r2SCAN meta-GGA run on LaRu2SiN (Cmcm) finished: volume per atom = 15.7 Å³ per atom
r2SCAN meta-GGA run on Mg₄In₂N (I4₁/amd, #141), H in an interstitial position (Hᵢ) finished: binding energy of a single interstitial H atom = -0.67 eV, relaxation volume Ω_rel of an interstitial hydrogen atom = 2.2 Å3, net spin moment change of the simulation cell after inserting one hydrogen atom = 0.00 Bohr magnetons
HSE06+D3 run on Cs₂KNa₄SbTe₂ (I4/mmm, #139) finished: calculated direct gap Eg^dir = 2.00 eV, mass per unit volume = 3.91 g/cm^3
r2SCAN meta-GGA run on (210) Ti3P-type Ta₃Ge surface (remark: perhaps lowered by a distortion) finished: surface energy γ = 2.50 J/m^2